Calculated properties

* amorphous SiO2 with 4.1 F per nm², etch step (*O)SiF3 + CH3F(g) → *OCH3 + SiF4(g) (CH3F breaking the last Si-O back bond; once the site has reacted with 2 HF), at the Si that starts bonded to F at 1.56, F at 1.57, F at 1.57 and O at 1.60 Å, whose 1.60 Å bond breaks, 1.45 nm² cell: r2SCAN+rVV10 (remark: one edge is a state of the slab's back; one patch of a glass that a learned potential made; one site of one small amorphous model; the surface is metastable, as it has a lower form) position of the slab's lowest empty electronic level after the step and loss of any gaseous product (vacuum level set to zero) -2.07 eV